Computed values

| crystal | space group | system | theory | E_strain [meV per atom] | mean in-plane stress σ∥ (positive = tensile) [GPa] |
|---|---|---|---|---|---|
| SnSi2 | I-4m2 | +1% biaxial strain in the (001) plane | PET-OMat-S (machine-learned potential) | 1.682 | 1.062 |